With r2SCAN+rVV10, we obtain for CuPtS2 (P42/m, #84) an atomic volume of 16.7 Å^3/atom.
Calculations on GeLiTe2 (P-1, #2) with r2SCAN+rVV10 yield a bulk modulus B0 of 22 GPa.